{"compound": "electron-impact ion-pair formation from the gas-phase YCl3–pyridine adduct, giving YCl3⁻ and the pyridine radical cation with the electron scattered", "system": "py: pyridine", "method": "B2GP-PLYP-D3(BJ)//ωB97X-D3(BJ)", "remark": "not checked against measurements", "Eth (thermochemical, 0 K) [eV]": 9.35}
{"compound": "V-for-Ta substitution in amorphous TaC", "system": "mean over sites", "method": "RPBE on r2SCAN geometries", "remark": "not checked against measurements; a learned potential made the glass; some hops differ from the host atom's; sites were chosen for an easy hop of the host's atom", "binding energy to a neighboring Ta vacancy (positive = attractive) [eV]": -0.14, "activation energy of the vacancy hop relative to that of Ta itself (difference in barriers minus vacancy binding) [eV]": -0.20}
{"compound": "wurtzite AlN", "space_group": "P63mc", "system": "Be on Al's site next to Ca on Al's site, charge -1, spin 1/2, about C1 symmetry, nucleus: N with 4 Al at 1.86 to 1.90 Å, 2.82 Å from the atom with the most spin", "method": "r2SCAN on HSE06 geometries", "remark": "in a test radical the isotropic part was over 25% off the all-electron value", "isotropic ¹⁴N hfcc [MHz]": 2.75, "¹⁴N anisotropic hyperfine constant b (A∥ = a + 2b) [MHz]": 1.94}
{"compound": "gaseous Sn(SiH3)3", "system": "name: tris(silyl)tin", "method": "binary-encounter-Bethe (BEB) theory on G0W0 levels//ωB97X-D3(BJ)", "remark": "not checked against measurements", "peak position of the electron-impact ionization cross section [eV]": 54}
{"compound": "monoclinic ZrO2", "space_group": "P21/c", "system": "C on O's site next to Nb on Zr's site, charge 0, spin 1/2, on the O site with 4 Zr at a mean 2.21 Å, about C1 symmetry", "method": "PBEsol on HSE06 geometries", "remark": "this charge is never the stable one", "N↑ − N↓ summed over all C atoms [electrons]": 0.62, "N↑ − N↓ summed over all Nb atoms [electrons]": 0.00, "N↑ − N↓ summed over all O atoms [electrons]": 0.26, "N↑ − N↓ summed over all Zr atoms [electrons]": 0.12}
{"compound": "iridium monosilicide (IrSi)", "space_group": "Pnma", "system": "interstitial chlorine (Cl_i) diffusion, in the fastest direction, along [010]", "method": "RPBE + harmonic transition-state theory on rescaled r2SCAN geometries and vibrations", "remark": "not checked against measurements; the small cell strains the interstitial, raising its energy; the small cell strains the saddle, raising its energy; most of the impurity would be trapped at vacancies, so a measured diffusivity would be lower", "common logarithm of the diffusion constant in m² s⁻¹ at 100 °C": -19.4, "common logarithm of the diffusion constant in m² s⁻¹ at 400 °C": -13.9, "common logarithm of the diffusion constant in m² s⁻¹ at 800 °C": -11.4, "diffusion activation energy Q (from the slope of the Arrhenius plot at 400 °C) [eV]": 0.91, "log10 D0 (D0 in m²/s, T = 400 °C)": -7.1}
{"compound": "CH2CH(CH2)O(ads) → CH2CH(CH)O(ads) + H(ads) on the Pt(111) surface", "method": "harmonic transition-state theory on r2SCAN+rVV10//rev-vdW-DF2", "remark": "the same calculation in rev-vdW-DF2 missed its lab check on barriers", "decadic logarithm of the forward rate coefficient in s⁻¹ at 200 °C": 3.6, "decadic logarithm of the forward rate coefficient in s⁻¹ at 300 °C": 5.3, "decadic logarithm of the forward rate coefficient in s⁻¹ at 400 °C": 6.5, "log10(k_rev/s⁻¹) at 300 °C, per site at unit coverages": 7.9}
{"compound": "GaN(11-20) surface without adsorbates", "system": "reaction Mg(C5H5)2(g) → MgC5H5* + C5H5* (dissociative adsorption; MgC5H5 goes to the Ga atom and C5H5 to the N atom) at two top atoms that face each other across a trough (bare Ga and bare N), 1.14 nm² cell", "method": "rev-vdW-DF2//r2SCAN+rVV10", "remark": "not checked against measurements; one fragment hasn't reached its own site", "ΔE_rxn from the separated reactants to the product [eV]": -0.51}
{"compound": "hydroxylated hexagonal La2O3(0001), with 10.0 OH per nm²", "system": "O atom (in HO2; bonded to H and O, and to La of the surface; donating an H bond to O) of the adsorbed product of the step OH* + H2O2 → OOH* + H2O, coverage 0.83 per nm²", "method": "r2SCAN ΔSCF on r2SCAN+rVV10 geometries", "remark": "not checked against measurements; one of several forms of this termination; the surface is metastable, as it has a lower form; the product may have lower forms", "initial-state contribution to the O 1s core-level shift relative to O bonded to H and O in gaseous H2O2 [eV]": -1.60}
{"compound": "amorphous ternary oxide containing indium and gallium in a mole ratio of 1 to 5", "system": "O atom (bonded to 3 Ga; 3.27 Å from the defect) at interstitial H (charge +1; as a hydroxyl; nearest metals Ga at 2.4 Å, Ga at 2.5 Å, In at 2.5 Å, Ga at 2.7 Å and Ga at 3.3 Å)", "method": "HSE06 on r2SCAN geometries", "remark": "such values missed their lab check; a learned potential made the glass", "C_Q (e²qQ/h) of ¹⁷O [MHz]": 6.05}
{"compound": "Br transfer from adsorbed SiBr2I2 to the Mo/Si-terminated tetragonal MoSi2(110) surface to give SiBrI2* and Br*", "method": "optB88-vdW//rev-vdW-DF2", "remark": "the same calculation in rev-vdW-DF2 missed its lab check; the barrier may be too low, as DFT didn't follow the whole path", "ETS − EIS, with the adsorbed reactant as initial state [eV]": 0.23, "ETS relative to the gas-phase reactant [eV]": -2.77}
{"compound": "α-cristobalite SiO2(101) surface with 4.9 single silanols/nm²", "system": "etch step (*O)2HfF2 + H2O(g) → (*O)HfF2(OH) + *OH (H2O breaking the Hf-O back bond; once the site has reacted with 1 HF; Hf in place of the reacting Si atom; the site also has a dative bond to *OH), 1.63 nm² cell", "method": "rev-vdW-DF2//r2SCAN+rVV10", "remark": "r2SCAN+rVV10 missed its lab check on barriers", "activation energy of the reverse reaction [eV]": 0.04}